Simulation summary

| crystal | space group | method | remark | formation energy [eV atom⁻¹] | measured |
|---|---|---|---|---|---|
| Sn<sub>3</sub>Nb<sub>2</sub>TaSe<sub>6</sub> | P-62m, hexagonal | r²SCAN | - | -0.72 | - |
| Al<sub>6</sub>ZrHf<sub>2</sub> | P6/mmm, hexagonal | PBEsol | - | -0.38 | - |
| AgCuMgSiTe4 | I-4 | PET-OMat-S (machine-learned potential) | - | -0.28 | - |
| V<sub>2</sub>Ni<sub>3</sub>O<sub>8</sub> | P-1, triclinic | MS0 | doubtful: it includes the strain energy of another functional's geometry | -1.88 | - |
| ZnCu<sub>2</sub>SiSe<sub>2</sub>Te<sub>2</sub> | Fmm2, orthorhombic | PET-MAD-S 1.6+D3(BJ) (machine-learned potential) | - | -0.32 | - |
| SrCO<sub>3</sub> | Imm2, orthorhombic | PBEsol | - | -2.33 | SrCO3 (strontianite, Pnma): formation enthalpy -1218.7 kJ/mol (298 K) |
| AuNiPt<sub>8</sub> | P4/m, tetragonal | MACE-MPA-0 (machine-learned potential) | - | 0.01 | - |
| RuCoSrGe<sub>2</sub> | I-4m2, tetragonal | r²SCAN | - | -0.45 | - |
| Sr2AuBi | Fm-3m | PBEsol | - | -0.84 | - |
| Ca2ZnO3 | Pnma | r²SCAN | - | -2.64 | - |
| TiCuAu | I4mm | r²SCAN | - | -0.32 | - |
| SnPtO4 | P2/m | PBEsol | - | -1.13 | - |
| Sn2AlNbO6 | Pmm2 | r2SCAN+rVV10 | - | -2.32 | - |
| CaZnN | P42/mmc | SevenNet-l3i5 (machine-learned potential) | - | -0.51 | - |
| Hf3Ge | Pm-3m | HSE06 | doubtful: it includes the strain energy of another functional's geometry | -0.24 | - |
| NiPd<sub>5</sub> | P4/mmm, tetragonal | MACE-MPA-0 (machine-learned potential) | - | 0.00 | - |
| CdGaSbTe | R3m | optB88-vdW | - | -0.26 | - |
| K2PbHfTe4 | P2/m | rev-vdW-DF2 | doubtful: it includes the strain energy of another functional's geometry | -0.85 | - |
| NbW<sub>2</sub>VSi<sub>4</sub> | Pmm2, orthorhombic | vdW-DF | doubtful: it includes the strain energy of another functional's geometry | 0.00 | - |
| PbSnZnBeP<sub>4</sub> | I-4, tetragonal | PBEsol | - | -0.10 | - |
| RhTi<sub>3</sub> | Pm-3n, cubic | OFR2 | - | -0.41 | - |
| Mn<sub>2</sub>NbZr | P4/mmm, tetragonal | r²SCAN | - | 0.06 | - |
| Ca<sub>4</sub>N<sub>2</sub>ClI | R-3m, rhombohedral | r2SCAN+D3(BJ)-ATM | - | -1.70 | - |
| Al<sub>2</sub>GaIn<sub>3</sub>Sb<sub>6</sub> | Pmm2, orthorhombic | PBEsol | - | -0.09 | - |